First-principles data

According to transition-state theory on optB88-vdW//r2SCAN+rVV10, the reaction MoO2Cl2 → MoO2Cl* + Cl* at a full inhibitor layer of acetic acid (bound by AcOH → C2H3O2* + ½ H2; 7.4 per nm²) on clean W(110) (surface cell area 1.48 nm², p = 10 Pa) (remark: not checked against measurements; from a constrained structure, not a true saddle; the inhibitors move aside, over an unknown barrier; with estimated vibrations) has a log10 of the backward rate constant (s⁻¹) at 400 °C of 9.5.